Simulation summary

Crystal & System & Method & Remark & Rh–C distance in the transition state, breaking bond [angstrom] & Transition-state net Bader charge of the adsorbate [e] & ZPE difference between transition state and initial state [eV] \\
\hline
reaction Rh(cod)(Cp)* → Rh(Cp)* + cod* on Rh(111) precovered with 7.6 O per nm² & 1.57 nm² cell, cod: 1,5-cyclooctadiene & rev-vdW-DF2 & the layer has a lower arrangement that the search missed; the saddle has no imaginary mode on a rigid slab; the search may have missed a lower arrangement of the layer; DFT didn't follow the whole path & 2.23 & 0.89 & 0.03 \\